When a (0 1 1) slab of Al5Pd2Sr in Immm (top layer half a plane of Sr, then Al) is calculated with DFT-r2SCAN, the work function φ is 2.85 eV.
We ran DFT-r2SCAN on a (1 1 0) slab of A15 AuTi3 (top layer half a plane of Au, then Ti) and found that its work function φ is 3.94 eV.
When the (110) surface of Ba8IrPt2Au in Cmmm (ending in half a plane of Ba over Ba and 2 Pt) is calculated with DFT-r2SCAN, the work function φ is 2.05 eV.
When a (0 0 1) slab of In5YCa4 in P4/mmm (top layer Ca, then In, Ca, In, Ca, In and Ca) is calculated with DFT-r2SCAN, the work function φ is 2.88 eV.
We ran DFT-r2SCAN on a (0 1 0) slab of Pt5Ti3 in Ibam (top layer half a plane of Pt, then half a plane of Pt and Ti) and found that its work function φ is 4.55 eV.
We ran DFT-r2SCAN on a (1 0 1) slab of ZnMgLaCa in P4mm (top layer La, then Zn) and found that its work function φ is 2.75 eV.
When a (0 0 1) slab of CuNiHfSi2 in I-4m2 (top layer Si, then Hf) is calculated with DFT-r2SCAN, the work function φ is 4.91 eV.
We ran DFT-r2SCAN on a (1 1 0) slab of filled skutterudite Ru4LaAs12 (top layer 2 As, then Ru2As2) and found that its work function φ is 4.88 eV.